* Cu(110)/SnSe monolayer: r2SCAN+rVV10 (remark: the sheet didn't stay whole) unrelaxed work of separation 1.48 J/m², spacing 1.96 Å, work function of the contact 4.46 eV, change of vacuum level on adding the sheet -0.434 eV
* Cd3GeO5 [P21], (110) surface: DFT-r2SCAN surface energy 0.89 J/m2
* W(110) in contact with Y2O3(110): r2SCAN+rVV10 with HSE06 band edges electron barrier 1.94 eV
* orthorhombic ZrGe2(010)/cubic ErAs(100) stack: r2SCAN+rVV10 shortest distance across 2.66 Å
* WSi2(110)/BiOCl monolayer: r2SCAN+rVV10 with HSE06 band edges (remark: the sheet didn't stay whole; this method failed a lab check: a barrier's change between two contacts, against spectra) hole barrier 3.98 eV
* hexagonal Hf(10-10)/cubic BAs(110) stack: r2SCAN+rVV10 shortest distance across 2.32 Å, interface dipole -0.738 eV
* cubic InSb(100)/tetragonal TeO2(101) heterointerface: r2SCAN+rVV10 with HSE06 band edges valence offset (film less substrate) 2.45 eV, conduction offset (film less substrate) -1.59 eV
* Fm-3m Co2MnSi(110) on Fd-3m MgAl2O4(110): r2SCAN+rVV10 (remark: this method failed a lab check: work of separation) work of separation 1.49 J/m²
* rhombohedral MgTiO3(01-12)/hexagonal CuAlO2(11-20) heterointerface: r2SCAN+rVV10 with HSE06 band edges valence offset (film less substrate) -2.31 eV, conduction offset (film less substrate) -0.546 eV
* graphite/WSi2N4 monolayer: r2SCAN+rVV10 with HSE06 band edges (remark: this method failed a lab check: a barrier's change between two contacts, against spectra) electron barrier 1.60 eV, hole barrier 1.10 eV
* cubic ZnSe(110)/cubic ZnGa2O4(100) heterointerface, fit 3: r2SCAN+rVV10 with HSE06 band edges valence offset (film less substrate) 1.40 eV, conduction offset (film less substrate) -0.675 eV
* HfB (hafnium monoboride) [Cmcm], partner: GaN(10-10): PBEsol with HSE06's edges Schottky barrier for electrons against GaN(10−10) by PBEsol with HSE06's edges 1.12 eV, Schottky barrier for holes against GaN(10−10) by PBEsol with HSE06's edges 2.08 eV
* cubic LaS(100)/cubic ScPt3(111) stack: r2SCAN+rVV10 work of separation 2.38 J/m², shortest distance across 2.73 Å, contact potential -2.95 eV
* I41/a SrMoO4(001) on Pca21 Bi2MoO6(100): r2SCAN+rVV10 with HSE06 band edges valence offset (film less substrate) -0.733 eV, conduction offset (film less substrate) 1.40 eV
* cubic HoHg(111)/hexagonal BeO(10-10) stack: r2SCAN+rVV10 (remark: this method failed a lab check: work of separation) work of separation 1.76 J/m²
* cubic KBr(100)/cubic YPtSb(100) stack: r2SCAN+rVV10 work of separation 0.661 J/m², shortest distance across 3.20 Å, interface dipole -2.05 eV
* cubic ScNiBi(110)/cubic AlSb(110) heterointerface: r2SCAN+rVV10 with HSE06 band edges valence offset (film less substrate) 1.14 eV, conduction offset (film less substrate) -0.212 eV
* hexagonal Al5C3N(0001)/cubic GaN(111)A stack: r2SCAN+rVV10 work of separation 2.55 J/m², shortest distance across 2.04 Å, interface dipole -0.264 eV
* P6/mmm LaCu2(10-11) on P63/mmc InGaO3(11-20): r2SCAN+rVV10 with HSE06 band edges (remark: this method failed a lab check: a barrier's change between two metals on one substrate) electron barrier 0.0671 eV, hole barrier 3.23 eV
* rhombohedral B6As(0001)/4H SiC(0001)A stack: r2SCAN+rVV10 work of separation 4.12 J/m², shortest distance across 2.00 Å
* 1L-SiH/1L-SnS2: r2SCAN+rVV10 with HSE06 band edges (remark: unreliable, as it has next to no gap) electron barrier from the lower sheet into the upper 2.28 eV
* tetragonal Hf2Si(101)/trigonal SrMg2As2(10-11) stack: r2SCAN+rVV10 shortest distance across 2.59 Å, interface dipole 0.883 eV
* NbSe2/SnSe monolayer: r2SCAN+rVV10 unrelaxed work of separation 0.440 J/m², spacing 3.05 Å, work function of the contact 5.73 eV, change of vacuum level on adding the sheet -0.819 eV
* cubic PrCd(110)/rhombohedral LaAlO3(10-14) stack: r2SCAN+rVV10 (remark: this method failed a lab check: work of separation) work of separation 2.07 J/m²
* I4/mcm Ta2Ni(211) on P42/mnm GeO2(100): r2SCAN+rVV10 with HSE06 band edges (remark: this method failed a lab check: a barrier's change between two metals on one substrate) electron barrier -0.215 eV, hole barrier 3.97 eV
* Cmcm InI(001) on I41/amd YVO4(100): r2SCAN+rVV10 work of separation 0.601 J/m², shortest distance across 2.37 Å, interface dipole 0.121 eV
* trigonal Si3N4(10-10)/orthorhombic AlInN2(100) [wurtzite (11-20)] heterointerface: r2SCAN+rVV10 with HSE06 band edges valence offset (film less substrate) -0.147 eV, conduction offset (film less substrate) 3.48 eV
* 1L-SiH/1L-HfSe2: r2SCAN+rVV10 with HSE06 band edges (remark: this method failed a lab check: barrier for holes) hole barrier from the lower sheet into the upper -0.348 eV
* Mg(0001) in contact with MgF2(101): r2SCAN+rVV10 with HSE06 band edges electron barrier 2.09 eV
* HfIn2RhRu2 [P4/mmm]: DFT-r2SCAN density 11.91 g/cm³, energy above competing phases 33 meV/atom, cohesive energy 5.38 eV/atom, states at Fermi level 0.29 per eV per atom
* cubic ScRh3(100)/cubic BaO(100) stack: r2SCAN+rVV10 with HSE06 band edges (remark: this method failed a lab check: a barrier's change between two metals on one substrate) electron barrier 0.299 eV, hole barrier 2.93 eV
* Ge/Ge0.46875Si0.53125 interface (substrate: Si0.75Ge0.25(001)): HSE06 + SOC electron barrier from the first layer into the second -0.227 eV, hole barrier from the first layer into the second 0.564 eV, calculated first layer's gap 0.583 eV, calculated second layer's gap 0.920 eV